Sr₃SnAs₄ (Pnma, No. 62), C substitutional on As, Wyckoff 8d, x = 0.13, y = 0.53, z = 0.96
functional: hybrid DFT (HSE06)
remark: further charges may be stable
(+/0) thermodynamic transition level above the valence band edge: 0.29 eV
(+/0) thermodynamic transition level below the conduction band edge: 0.86 eV
(0/-) thermodynamic transition level above the valence band edge: 0.39 eV
(0/-) thermodynamic transition level below the conduction band edge: 0.75 eV

amorphous TiO2, interstitial Co, mean over sites
functional: hybrid DFT (HSE06)
remark: this method failed its lab check; a learned potential made the glass; the carrier often lies away from the defect
(4+/3+) thermodynamic transition level above the valence band edge: 1.70 eV
(4+/3+) thermodynamic transition level below the conduction band edge: 2.54 eV
(4+/2+) thermodynamic transition level above the valence band edge: 1.55 eV
(4+/2+) thermodynamic transition level below the conduction band edge: 2.69 eV

theta-Al2O3 (C2/m), Si on Al's site next to a vacancy of O
functional: hybrid DFT (HSE06)
(+/0) thermodynamic transition level above the valence band edge: 5.49 eV
(+/0) thermodynamic transition level below the conduction band edge: 1.08 eV
(0/-) thermodynamic transition level above the valence band edge: 6.02 eV
(0/-) thermodynamic transition level below the conduction band edge: 0.56 eV

Sb₂TeSe₂ (R3m, No. 160), F substitutional on Se, position 3a, x/a = 0, y/b = 0, z/c = 0.83
functional: hybrid DFT (HSE06)
(+/-) thermodynamic transition level above the valence band edge: 0.50 eV
(+/-) thermodynamic transition level below the conduction band edge: 0.15 eV

BaLa₂ZnO₅ (I4/mcm, No. 140), Ba antisite on the La site
functional: r2SCAN with HSE06 band edges
remark: further charges may be stable
(0/-) thermodynamic transition level above the valence band edge: 0.63 eV
(0/-) thermodynamic transition level below the conduction band edge: 4.02 eV

LaV₂O₆(IO₃) (Pbcm, No. 57), La antisite on the vanadium site, Wyckoff site 4c, atomic coordinates 0.47, 0.25, 0
functional: r2SCAN with HSE06 band edges
(2+/+) thermodynamic transition level above the valence band edge: 1.01 eV
(2+/+) thermodynamic transition level below the conduction band edge: 2.94 eV

KCu₃Te₂ (C2/m, No. 12), H interstitial
functional: DD-RSH-CAM
(0/-) thermodynamic transition level above the valence band edge: 0.39 eV
(0/-) thermodynamic transition level below the conduction band edge: 1.44 eV

beta-Ga₂O₃ (C2/m, No. 12), O vacancy defect neighboring a Hf substitutional on Ga
functional: hybrid DFT (HSE06)
remark: Hf_Ga–v_O(+3) is lower with its parts further apart
(3+/+) thermodynamic transition level above the valence band edge: 2.47 eV
(3+/+) thermodynamic transition level below the conduction band edge: 1.73 eV

Zn₃WN₄ (Pmn2₁, No. 31), N interstitial
functional: r2SCAN with HSE06 band edges
remark: further charges may be stable
(3+/2+) thermodynamic transition level above the valence band edge: 0.34 eV

a-La₂₀Al₂₀O₆₀ (at.%), Ag interstitial, site-to-site average
functional: hybrid DFT (HSE06)
remark: this method failed its lab check; a learned potential made the glass
(3+/+) thermodynamic transition level above the valence band edge: 0.98 eV
(3+/+) thermodynamic transition level below the conduction band edge: 4.29 eV

PtSnSe (Pca2₁, No. 29), Se vacancy defect
functional: DD-RSH-CAM
remark: further charges may be stable
(2+/0) thermodynamic transition level above the valence band edge: 0.26 eV
(2+/0) thermodynamic transition level below the conduction band edge: 0.20 eV

hexagonal antiperovskite Ba₃SbN (P6₃/mmc, No. 194), N vacancy defect
functional: r2SCAN+rVV10 with HSE06 band edges
remark: further charges may be stable
(3+/2+) thermodynamic transition level above the valence band edge: 0.30 eV
(2+/+) thermodynamic transition level above the valence band edge: 1.22 eV
(2+/+) thermodynamic transition level below the conduction band edge: 0.21 eV
(+/0) thermodynamic transition level above the valence band edge: 1.43 eV

CuAu-I-type Ga₂SbAs, Sb antisite on the Ga site
functional: hybrid DFT (HSE06)
remark: further charges may be stable
(2+/+) thermodynamic transition level above the valence band edge: 0.33 eV
(2+/+) thermodynamic transition level below the conduction band edge: 0.33 eV
(+/0) thermodynamic transition level above the valence band edge: 0.58 eV
(+/0) thermodynamic transition level below the conduction band edge: 0.08 eV

wurtz-stannite Cu₂CdSnS₄, F substitutional on S, position 2a, x/a = 0, y/b = 0.32, z/c = 0.9
functional: hybrid DFT (HSE06)
(+/-) thermodynamic transition level above the valence band edge: 0.97 eV
(+/-) thermodynamic transition level below the conduction band edge: 0.16 eV

MgBe₂Te₃ (Cc, No. 9), Be interstitial
functional: r2SCAN+rVV10 with HSE06 band edges
(-/2-) thermodynamic transition level above the valence band edge: 2.42 eV
(-/2-) thermodynamic transition level below the conduction band edge: 0.33 eV

Sr₂BiScO₆ (P2₁/c, No. 14), Bi vacancy defect
functional: hybrid DFT (HSE06)
(3+/2+) thermodynamic transition level above the valence band edge: 1.42 eV
(3+/2+) thermodynamic transition level below the conduction band edge: 2.28 eV

KLi₄NbO₅ (P1̄, No. 2), Nb antisite on the Li site, 2i Wyckoff site with reduced coordinates (0.39, 0.66, 0.11)
functional: r2SCAN with HSE06 band edges
remark: further charges may be stable
(0/-) thermodynamic transition level above the valence band edge: 4.62 eV
(0/-) thermodynamic transition level below the conduction band edge: 0.98 eV
(-/2-) thermodynamic transition level above the valence band edge: 5.18 eV
(-/2-) thermodynamic transition level below the conduction band edge: 0.42 eV

tetragonal BaTiO3 (P4mm), Cu on Ba's site
functional: DD-RSH-CAM
remark: By its imaginary polar vibration the perfect crystal would distort at 0 K, and these numbers are for the undistorted form; this method failed its lab check on such levels
(0/-) thermodynamic transition level above the valence band edge: 3.91 eV
(0/-) thermodynamic transition level below the conduction band edge: 0.43 eV

Cu₂MoSe₄ (P4̄2m, No. 111), Sm substitutional on Cu
functional: hybrid DFT (HSE06)
remark: further charges may be stable; 4f levels left out
(+/0) thermodynamic transition level above the valence band edge: 1.11 eV
(+/0) thermodynamic transition level below the conduction band edge: 0.24 eV

M-HoTaO₄, W substitutional on Ta
functional: r2SCAN with HSE06 band edges
remark: further charges may be stable; 4f levels left out
(+/0) thermodynamic transition level above the valence band edge: 3.99 eV
(+/0) thermodynamic transition level below the conduction band edge: 1.73 eV
(0/-) thermodynamic transition level above the valence band edge: 4.71 eV
(0/-) thermodynamic transition level below the conduction band edge: 1.01 eV
(-/3-) thermodynamic transition level above the valence band edge: 5.45 eV
(-/3-) thermodynamic transition level below the conduction band edge: 0.27 eV

Bi3SbO7 (P-1), W on Sb's site, site 1a at 0 0 0
functional: r2SCAN with HSE06 band edges
(+/0) thermodynamic transition level above the valence band edge: 2.62 eV
(+/0) thermodynamic transition level below the conduction band edge: 0.91 eV

Ca₄NiO₆ (R3̄c, No. 167), O vacancy defect
functional: r2SCAN with HSE06 band edges
(+/0) thermodynamic transition level above the valence band edge: 1.80 eV
(+/0) thermodynamic transition level below the conduction band edge: 1.24 eV

Ba₃SrO₄ (Cmmm, No. 65), vanadium substitutional on Sr
functional: r2SCAN with HSE06 band edges
remark: further charges may be stable
(3+/2+) thermodynamic transition level above the valence band edge: 2.30 eV
(3+/2+) thermodynamic transition level below the conduction band edge: 1.10 eV
(2+/0) thermodynamic transition level above the valence band edge: 3.02 eV
(2+/0) thermodynamic transition level below the conduction band edge: 0.38 eV

SrCa2BiN (P4/mmm), Bi vacancy
functional: hybrid DFT (HSE06)
remark: further charges may be stable
(2+/+) thermodynamic transition level above the valence band edge: 0.09 eV
(2+/+) thermodynamic transition level below the conduction band edge: 0.74 eV
(+/0) thermodynamic transition level above the valence band edge: 0.83 eV
(+/0) thermodynamic transition level below the conduction band edge: 0.00 eV